Ca-doped monoclinic Hf0.5Zr0.5O2 (P21/c) with Ca on 9.38% of cation sites and charge-compensating vacancies on 4.69% of O sites, 0 GPa, Zr15Hf14Ca3O61 quasirandom supercell, single configuration by r2SCAN+rVV10 → monoclinic angle 98.8 degrees, volume per cation 35.12 Å^3
HBr/Si(111):CH3, with each top-layer Si bonded to a single CH3, adsorbed as the whole molecule, 0.87 per square nanometre by r2SCAN+rVV10 → min. nonbonded d(H···C), H in adsorbate, C in surface 2.49 angstrom, largest change in Br-H bond length on adsorption 0.006 angstrom
N_O in amorphous In-Ga-Zn-O (In:Ga:Zn = 2:2:1) by DD-PBE0 (remark: a learned potential made the glass; not checked against measurements, and a related check on crystals missed) → SD of the (+1/-1) CTL over sites 0.20 eV, intersite standard deviation of the height of the (+1/-1) level above the top of the valence band 0.22 eV
orthorhombic V3GeN (Cmcm), r²SCAN geometry, a < c < b setting by DFT (PBEsol) (remark: a lower, magnetic state may exist) → a-axis ρ₀λ figure of merit in the constant-mean-free-path approximation 11.3 ×10⁻¹⁶ Ω m², ρ₀λ product along b (constant mean free path approximation) 13.9 ×10⁻¹⁶ Ω m², ρ₀λ product along c (constant mean free path approximation) 10.0 ×10⁻¹⁶ Ω m², ρλ product (constant mean free path, from the direction-averaged conductivity) 11.5 ×10⁻¹⁶ Ω m²
(110) face of NiAl with no adsorbed species, recoil ejection of Al from the surface, kick along the outward normal to the Al atom, which has 6 Al-Ni and 4 Al-Al bonds to the surface and is outermost, 0.92 nm² cell at 0 K by r2SCAN+rVV10 on r2SCAN geometries (remark: not checked against measurements) → E_removal (neutral Al to infinite separation, unrelaxed) 6.47 eV
N segregant at the Ti-terminated Ir(111)/TiN(111) coincidence interface, 1 solute per 1.02 nm², 16:13 surface unit cell match, twist angle 13.9°, TiN strain 0.8% and 0.8% by DFT (PBEsol) (remark: the same calculation in r2SCAN missed its lab check; an idealized interface, with no sites tried inside the TiN; the conductor would break within itself first) → Rice-Wang embrittlement energy per solute atom, signed negative for embrittlers and positive for cohesion enhancers, solute ending up on the Ir fracture surface -0.46 eV
isolated neutral Ag–Hf diatomic system, lowest electronic state obtained, classical binary collision, repulsive part of the potential only, energy in the centre-of-mass frame by scalar-relativistic MP2 (remark: not checked against measurements) → diffusion cross section at 100 eV 4.99 Å², diffusion cross section at 300 eV 3.30 Å²
an N dangling bond (backed by two Si) near the interface of SiO2 on Si3N4, 3.7 Å into the amorphous Si3N4 from interface 2 by r2SCAN meta-GGA (remark: one site in one model; a metastable level in HSE06; the glass itself may hold the carrier; the defect moves or rebonds away from this site; the same calculation in HSE06 missed its lab check) → (+2/+1) charge transition level above the a-Si3N4 VBM 0.07 eV